Na2La2SnSe5 (C2/m), ion: Na, by: vacancy, directions: 1 by r2SCAN+rVV10 (on a learned potential's structures, which DFT didn't relax again where its forces were small, with any size correction from that potential's own relaxations) => Na vacancy migration barrier 0.99 eV